First-principles data

According to PBEsol, AgTlTe in No. 62 (biaxially strained by +1.6% in the (001) plane) (remark: without LO-TO splitting) has a highest Γ-point phonon frequency of 142 cm-1.